Relaxed structures from a DFT study of the ligand transfer F* + B(CH3)3 → CH3* + BF(CH3)2, which hands CH3 to a top Zr atom (originally bonded to 6 F) on β-ZrF4(100)

They can include metastable forms and reference structures, such as a clean host or a free molecule. Learned potentials proposed many of the starting structures, and made any amorphous part.

A slab (BC3F128H9Zr32), relaxed in r2SCAN+rVV10 with the first 54 atoms held:
173
Lattice="12.5928 0 0 3.1541 12.1914 0 0 0 30" pbc="T T F"
F 8.293 0.229 6.013
F 3.203 1.425 6
F 3.574 6.325 6.014
F 11.076 7.521 6
F 10.513 4.226 6.604
F 6.764 6.041 6.618
F 5.794 10.322 6.604
F 14.638 12.137 6.617
F 1.495 4.386 6.896
F 9.369 10.482 6.896
F 5.878 0.895 7.079
F 13.751 6.991 7.079
F 4.005 3.724 7.285
F 11.879 9.819 7.285
Zr 4.113 1.719 7.613
Zr 2.83 5.574 7.57
Zr 11.987 7.815 7.613
Zr 10.704 11.67 7.57
F 10.845 2.102 8.087
F 6.126 8.197 8.088
F 8.74 5.354 8.188
F 4.021 11.45 8.188
F 11.486 5.972 8.32
F 6.767 12.068 8.32
F 4.787 5.819 8.4
F 12.66 11.915 8.4
Zr 11.532 0.152 8.48
Zr 10.416 4.125 8.471
Zr 6.812 6.248 8.48
Zr 5.697 10.221 8.471
F 7.436 0.999 9.049
F 2.662 2.151 9
F 2.717 7.094 9.049
F 10.536 8.247 9.001
F 0.376 1.393 9.327
F 5.309 2.244 9.284
F 8.855 3.015 9.265
F 12.305 3.808 9.312
F 6.688 4.335 9.289
F 8.249 7.488 9.327
F 13.182 8.34 9.285
F 4.135 9.111 9.265
F 7.586 9.904 9.312
F 14.561 10.431 9.289
F 2.225 4.56 9.396
F 10.1 10.656 9.396
F 10.72 0.757 10.428
Zr 7.088 2.545 10.386
Zr 1.327 2.974 10.4
F 10.132 5.055 10.414
F 6.001 6.853 10.428
Zr 2.369 8.641 10.386
Zr 9.201 9.069 10.4
F 5.413 11.15 10.414
F 6.206 0.956 11.442
F 1.831 1.193 11.449
F 14.083 7.047 11.437
F 9.705 7.288 11.448
F 8.641 1.644 11.49
F 3.091 3.342 11.499
F 8.029 4.055 11.461
F 13.392 4.642 11.541
F 3.921 7.74 11.489
F 10.964 9.436 11.495
F 3.31 10.152 11.459
F 8.668 10.74 11.537
F 12.281 2.461 11.566
F 5.624 3.474 11.56
F 7.562 8.556 11.564
F 13.497 9.573 11.554
Zr 9.381 5.39 12.343
Zr 4.662 11.487 12.345
F 12.211 0.098 12.366
Zr 10.608 1.464 12.368
F 10.29 3.487 12.391
F 7.493 6.193 12.365
Zr 5.887 7.561 12.366
F 5.572 9.585 12.387
F 5.091 5.685 12.749
F 12.962 11.782 12.746
F 11.388 5.681 12.774
F 6.666 11.782 12.778
F 2.69 5.179 13.136
F 12.476 7.883 13.145
F 10.56 11.27 13.124
F 4.607 1.789 13.168
Zr 4.301 3.818 13.179
Zr 13.402 5.99 13.154
Zr 12.175 9.913 13.171
Zr 8.681 12.082 13.157
F 1.501 0.659 13.97
F 6.912 1.257 13.962
F 9.3 1.786 13.98
F 13.08 4.048 14.04
F 8.615 4.335 14.024
F 9.383 6.753 13.963
F 2.187 7.364 13.956
F 4.58 7.885 13.976
F 8.365 10.134 14.028
F 3.895 10.43 14.016
F 11.805 1.856 14.091
F 2.663 2.847 14.054
F 6.224 3.654 14.075
F 7.086 7.957 14.078
F 10.544 8.936 14.056
F 14.087 9.75 14.069
F 4.879 0.172 15.1
Zr 0.974 2.316 15.143
Zr 7.817 2.719 15.119
F 4.171 4.621 15.111
F 12.746 6.293 15.092
Zr 8.849 8.405 15.131
Zr 3.098 8.821 15.12
F 12.028 10.718 15.101
F 9.594 3.182 16.107
F 4.865 9.274 16.113
F 8.231 0.953 16.217
F 2.626 1.478 16.224
F 6.053 2.197 16.197
F 8.091 6.759 16.217
F 3.502 7.038 16.197
F 10.476 7.568 16.234
F 13.931 8.308 16.21
F 0.265 0.679 16.275
F 1.882 3.905 16.258
F 9.745 9.999 16.254
F 12.169 3.045 16.48
F 7.381 4.214 16.534
F 7.44 9.133 16.467
F 15.239 10.35 16.481
Zr 12.367 7.217 17.041
Zr 11.218 11.23 17.046
Zr 4.495 1.113 17.05
Zr 3.343 5.138 17.054
F 11.452 5.36 17.102
F 6.737 11.451 17.149
F 5.4 5.715 17.208
F 13.275 11.756 17.159
F 4.114 3.209 17.344
F 11.968 9.296 17.346
F 14.082 6.065 17.433
F 9.369 12.155 17.442
Zr 10.679 3.557 17.931
Zr 7.314 5.739 17.909
Zr 5.99 9.593 17.94
Zr 15.172 11.826 17.915
F 9.252 5.227 18.224
F 4.477 11.131 18.162
F 11.418 1.526 18.33
F 6.997 7.656 18.453
F 4.536 8.539 18.595
F 9.124 2.706 18.653
F 4.286 1.129 18.915
F 3.458 5.209 18.923
F 12.141 7.2 18.904
F 11.365 11.332 18.915
F 14.598 10.828 19.406
F 11.707 3.989 19.456
F 6.819 4.937 19.531
F 6.813 10.158 19.541
H 0.762 1.275 19.628
H 4.91 12.158 20.36
C 0.975 0.702 20.545
H 10.271 0.614 20.85
H 11.14 2.121 21.122
H 1.437 1.483 21.17
B 12.341 0.235 21.426
C 11.032 1.095 21.479
H 3.772 10.433 22
C 3.069 11.186 22.361
H 10.594 1.111 22.481
H 14.713 10.706 22.608
H 3.473 11.556 23.315
